DFT results

| Crystal | Case | Theory | Remark | Result |
|---|---|---|---|---|
| SiHI(ads) → SiH(ads) + I(ads) on NiSi(010) (Ni/Si termination, b < a < c) | - | harmonic transition-state theory on rev-vdW-DF2 | this method missed its lab check on barriers | decadic logarithm of the forward rate coefficient in s⁻¹ at 200 °C 11.0; decadic logarithm of the forward rate coefficient in s⁻¹ at 300 °C 11.3; decadic logarithm of the forward rate coefficient in s⁻¹ at 400 °C 11.5; log10 of the reverse rate constant in s⁻¹ at 300 °C, per site at unit coverages 8.1 |
| CH adsorbed on Ir(111) precovered with 5.8 I per nm² | 1.03 nm² cell | rev-vdW-DF2 | - | net charge of the adsorbed species by Bader analysis -0.31 e; ΔWF on adsorption 0.15 eV; upper end of the adsorbate's harmonic vibrational spectrum 2986 1/cm |